{"formula": "a-Y2O3", "case": "one He atom, at one cell's bottleneck, in a ring of 3 Y and 3 O atoms, centred 1.92 Å from the nearest atom of the undisturbed glass, closest contact He to O 2.08 Å, at the transition state", "xc": "r2SCAN+rVV10", "remark": "a learned potential made the glass; bonds of the glass change", "Bader charge of He [e]": -0.05, "largest displacement of an atom of the glass [Å]": 0.69, "strain energy of the glass [eV]": 0.31}
{"formula": "ZrN", "sg": "Fm-3m", "case": "He trapped at a vacancy of N, He with 3 Zr and 3 N neighbors", "xc": "DFT (r2SCAN)", "Bader charge of He [e]": -0.15, "Bader volume of He [Å³]": 4.2}
{"formula": "CoAl", "sg": "Pm-3m", "case": "helium diffusing interstitially, at the top of the highest barrier on the 3D diffusion pathway, 1 Al and 1 Co neighboring He", "xc": "DFT (r2SCAN)", "remark": "run without spin, though r2SCAN would give the crystal moments", "Bader charge of He [e]": -0.21, "Bader volume of He [Å³]": 3.6}
{"formula": "an extra He atom in amorphous Ta2N", "case": "in one cell, at the most stable site, with nearby atoms Ta 2.20, N 2.23, N 2.40, N 2.49, Ta 2.78 Å away", "xc": "DFT (r2SCAN)", "remark": "a learned potential made the glass", "Bader charge of He [e]": -0.08, "rough partial volume of He [Å³]": 9.5, "largest displacement of a host atom (one of N) [Å]": 0.68}
{"formula": "Ta2N", "sg": "P-31m", "case": "He trapped at a vacancy of N, the lowest of the inequivalent N sites, He next to 3 Ta", "xc": "DFT (r2SCAN)", "Bader charge of He [e]": -0.19, "Bader volume of He [Å³]": 3.7}